{"compound": "HfF4(100) facet", "system": "ligand transfer F* + Ti(NMe2)4 → NMe2* + TiF(NMe2)3, which hands NMe2 to a top Hf atom (originally bonded to 6 F), 1.52 nm² cell", "method": "r2SCAN+rVV10", "N-Hf distance at the transition state (a bond that the reaction forms) [Å]": 2.05, "Ti-F distance at the transition state (a bond that the reaction forms) [Å]": 2.09, "Ti-N distance at the transition state (a bond that the reaction breaks) [Å]": 3.03, "F-Hf distance at the transition state (a bond that the reaction breaks) [Å]": 2.02, "lower bound on the transition state's imaginary frequency [cm-1]": 77}